Simulation summary

## Nb<sub>4</sub>Si<sub>3</sub> in I-43d
r²SCAN results
mass per unit volume: 6.64 g/cm3
decomposition energy (negative if stable): 184 meV/atom
E<sub>coh</sub> per atom: 6.19 eV atom⁻¹
total DOS at the Fermi energy: 0.82 per eV per atom

## SrW5Si3 in I4/mmm
r²SCAN results
mass per unit volume: 11.30 g/cm3
decomposition energy (negative if stable): 154 meV/atom
E<sub>coh</sub> per atom: 6.25 eV atom⁻¹
total DOS at the Fermi energy: 0.45 per eV per atom

## Cs<sub>2</sub>ZnOF<sub>2</sub> in Cmcm
r²SCAN results
mass per unit volume: 4.54 g/cm3
decomposition energy (negative if stable): 158 meV/atom
E<sub>coh</sub> per atom: 3.51 eV atom⁻¹

## Ba<sub>3</sub>Ti<sub>2</sub>O<sub>7</sub> in Fmm2
r²SCAN results
mass per unit volume: 5.96 g/cm3
decomposition energy (negative if stable): 5 meV/atom
E<sub>coh</sub> per atom: 6.28 eV atom⁻¹

## NiSc<sub>2</sub>O<sub>5</sub> in C2/m
r2SCAN+U results
mass per unit volume: 4.47 g/cm3
decomposition energy (negative if stable): 42 meV/atom

## BNO<sub>4</sub> in P2<sub>1</sub>/c
r2SCAN+rVV10 results
mass per unit volume: 2.09 g/cm3
decomposition energy (negative if stable): 44 meV/atom
E<sub>coh</sub> per atom: 4.90 eV atom⁻¹

## ScNbF<sub>7</sub> in P4<sub>2</sub>/mnm
r2SCAN+rVV10 results
mass per unit volume: 3.55 g/cm3
decomposition energy (negative if stable): 51 meV/atom
E<sub>coh</sub> per atom: 5.58 eV atom⁻¹

## NaLiB<sub>4</sub>O<sub>7</sub> in Fdd2
r²SCAN results
mass per unit volume: 2.57 g/cm3
decomposition energy (negative if stable): -10 meV/atom
E<sub>coh</sub> per atom: 6.21 eV atom⁻¹
experimental value: density 2.563 g/cm³ (calculated from X-ray cell, X-ray diffraction)